Calculated properties

Formula & Symmetry & Case & Method & Remark & Result \\
\hline
divanadium nitride & P-31m, no. 162 & Rh on the N site (Rh_N), energetically preferred site among the inequivalent ones & r²SCAN & - & Bader charge of Rh -1.61 e; magnetic moment of Rh 0 μB; relaxation volume 13.8 Å³; shortest Rh-V distance 2.18 Å \\
clean Rh(111) & - & surface Rh atom (bonded to 9 Rh, and to C of the adsorbate; 0.1 Å above the adsorbate-free surface's top heavy atom; one of 3 alike) beside the adsorbed product of the step NMe2* → NMe* + CH3* (earlier: NMe2 is adsorbed alone), 1.01 nm⁻² coverage & r2SCAN on r2SCAN+rVV10 geometries & the product may have lower forms & Bader charge of Rh (ground state) 0.04 e; Bader charge of Rh (with the core hole, counting its charge) -0.08 e; range of the initial-state Rh 3d5/2 shifts over the like atoms (highest less lowest) 0.10 eV \\
TiN & Fm-3m & Rh on N's site & r²SCAN & - & Bader charge of Rh -1.27 e; magnetic moment of Rh 0 μB; relaxation volume 13.6 Å³; shortest Rh-Ti distance 2.32 Å \\
tungsten mononitride & Pm-3m, no. 221 & diffusion of interstitial Rh & r²SCAN & - & Bader charge of Rh (in the lowest state) 0.91 e; magnetic moment of Rh (in the lowest state) 0 μB; relaxation volume (in the lowest state) 10.3 Å³; shortest Rh-N distance (in the lowest state) 2.07 Å \\
titanium trialuminide & I4/mmm, no. 139 & vacancy-mediated Rh diffusion, starting from Rh_Al + V_Al, lowest-energy pair with Rh moved to the Ti site & r²SCAN & - & Bader charge of Rh (in the lowest state) -2.42 e; magnetic moment of Rh (in the lowest state) 0 μB; relaxation volume (in the lowest state) -6.4 Å³; shortest Rh-Al distance (in the lowest state) 2.54 Å; shortest Rh-Ti distance (in the lowest state) 2.75 Å \\
iridium oxide & P42/mnm, no. 136 & Rh on the Ir site (RhIr) & r²SCAN & - & Bader charge of Rh 1.60 e; magnetic moment of Rh 0 μB; relaxation volume -0.8 Å³; shortest Rh-O distance 1.98 Å \\
dimolybdenum carbide & Pbcn, no. 60 & Rh on the Mo site (RhMo) & r²SCAN & - & Bader charge of Rh -0.12 e; magnetic moment of Rh 0 μB; relaxation volume -0.9 Å³; shortest Rh-C distance 2.08 Å \\
an extra Rh atom in amorphous Zn2SiO4 & - & charge 0, mean over cells' lowest sites & r²SCAN & a learned potential made the glass & Bader charge of Rh 0.26 e; net spin moment 1 μB \\
ZrC & Fm-3m & Rh migration by the interstitial mechanism & r²SCAN & - & Bader charge of Rh (in the lowest state) -1.11 e; magnetic moment of Rh (in the lowest state) 0 μB; relaxation volume (in the lowest state) 20.6 Å³; shortest Rh-C distance (in the lowest state) 2.10 Å; shortest Rh-Zr distance (in the lowest state) 2.54 Å \\
Ni2Al3 intermetallic & P-3m1, no. 164 & vacancy-mediated Rh diffusion, substitutional on the Al site, paired with V_Al & r²SCAN & in the lowest pair an atom of Ni has filled the Al vacancy and left its own site empty & Bader charge of Rh (in the lowest state) -1.68 e; magnetic moment of Rh (in the lowest state) 0 μB; relaxation volume (in the lowest state) -8.8 Å³; shortest Rh-Ni distance (in the lowest state) 2.51 Å; shortest Rh-Al distance (in the lowest state) 2.52 Å \\
interstitially incorporated Rh in amorphous La2Si2O7 & - & charge q = 0, average of all cells & r²SCAN & a learned potential made the glass & Bader charge of Rh (at the start of migration) 0.10 e; net spin moment (at the start of migration) 1 μB; distance from Rh to its nearest atom (at the start of migration) 2.01 Å; strain energy of the glass (at the start of migration) 0.79 eV \\
molybdenum disilicide & I4/mmm, no. 139 & vacancy-mediated Rh diffusion, starting from Rh_Si + V_Si, lowest-energy pair with Rh moved to the Mo site & r²SCAN & - & Bader charge of Rh (in the lowest state) -1.05 e; magnetic moment of Rh (in the lowest state) 0 μB; relaxation volume (in the lowest state) -0.8 Å³; shortest Rh-Si distance (in the lowest state) 2.40 Å; shortest Rh-Mo distance (in the lowest state) 2.62 Å \\
interstitially incorporated Rh in amorphous Al2SiO5 & - & q = -1, average of the lowest-energy sites of the cells & r²SCAN & a learned potential made the glass & Bader charge of Rh -0.66 e; net spin moment 0.0 μB \\
RuTi intermetallic & Pm-3m, no. 221 & vacancy-mediated Rh diffusion, substitutional on the Ru site, paired with V_Ru & r²SCAN & - & Bader charge of Rh (in the lowest state) -1.70 e; magnetic moment of Rh (in the lowest state) 0 μB; relaxation volume (in the lowest state) -3.2 Å³; shortest Rh-Ti distance (in the lowest state) 2.66 Å; shortest Rh-Ru distance (in the lowest state) 3.05 Å \\